{"compound": "GaAs", "space_group": "No. 216", "system": "cleavage along the (111) plane, fracture surfaces ending in Ga and As layers respectively, originally 2.46 Å apart", "method": "PBEsol on rescaled r2SCAN geometries", "remark": "not checked against measurements", "rigid-block cohesive strength estimated at the separation of maximum traction in r2SCAN [GPa]": 16.1}
{"compound": "AlN", "space_group": "No. 216", "system": "cleavage along the (100) plane, fracture surfaces ending in N and Al layers respectively, originally 1.09 Å apart", "method": "r2SCAN+rVV10 on r2SCAN geometries", "remark": "not checked against measurements", "rigid-block cohesive strength estimated at the separation of maximum traction in r2SCAN [GPa]": 92.2}